compound & space group & case & method & remark & defect formation enthalpy ΔHf [eV] \\
\hline
monoclinic Ta₄WTe₁₀ & Cm & neutral V_Te defect (site 2 of 10), pure-element reservoirs, 45-atom supercell & mBEEF & doubtful: it includes the strain energy of another functional's geometry & 1.09 \\